Within SevenNet-l3i5 (machine-learned potential), Hf4Ta4Mn7Ru (space group P-43m) is found to have a bulk elastic modulus of 172 GPa. ZnTiSc$_2$N (space group P4/mmm, #123) was studied in DFT-HSE06, where its density of states within about 0.4 eV of the Fermi energy equals 0.336 states/eV per atom. Within DFT (LDA), a free-standing 2D crystal of SbSeCl (space group P3m1, #156) (1-layer) (remark: doubtful) is found to have an E$_{vac}$ − E$_{VBM}$ of 5.87 eV. Mn3FeCo4 (space group Pmm2) was studied in MACE-MPA-0 (machine-learned potential), where its ΔE$_f$ equals 0.03 eV per atom. Within DFT-PBEsol, Zn incorporated on the In sublattice (Zn$_{\mathrm{In}}$) (site 1 of 4) in Al$_3$In$_4$As$_6$Sb (space group Cm, #8) (1-in-12 replacement) is found to have a substitution energy E$_{sub}$ of 0.44 eV. Within DFT-PBEsol, a neutral Si vacancy in BaZnAlSi2 (space group I-4m2) (25-atom cell) is found to have a density of states within about 0.4 eV of the Fermi energy of 0.357 states/eV per atom. Within DFT-r2SCAN, a (100)-oriented Au$_2$K$_2$Cs surface (space group Cmc2$_1$, #36) (film thickness 7.7 Å) is found to have a mean distance to the closest neighbouring atom of 3.168 Å, a distance between the top and bottom atomic planes of the slab of 7.975 Å and a shortest nearest-neighbor distance of 2.797 Å. a (10$\bar{1}$0)-oriented Ni$_5$Cr surface (space group P$\bar{6}$2m, #189) (film thickness 7.4 Å) was studied in DFT-PBEsol, where its surface energy per unit area equals 2.85 J/m^2. Within AM05, ordered CdSi$_{0.5}$Ge$_{0.5}$O$_3$ (space group R3, #146) is found to have a mixing energy relative to CdSiO$_3$ and CdGeO$_3$ in the R$\bar{3}$ structure of 5.253 meV per atom. ordered Ba$_{0.5}$Sr$_{1.5}$Zn (space group C2/m, #12) was studied in r2SCAN+D3(BJ)-ATM, where its density of states within about 0.4 eV of the Fermi energy equals 1.131 states/eV per atom. a (110)-oriented Al$_4$Pd$_3$Mn surface (space group P4/mmm, #123) (film thickness 8.4 Å) was studied in DFT-PBEsol, where its mean distance to the closest neighbouring atom equals 2.550 Å, its distance between the top and bottom atomic planes of the slab equals 6.594 Å and its shortest nearest-neighbor distance equals 2.470 Å. Within DFT (LDA), a neutral Ta-on-Zr antisite in a sheet of Zr2TaSe6 (36-atom cell) is found to have an E$_{vac}$ − E$_F$ of 5.27 eV.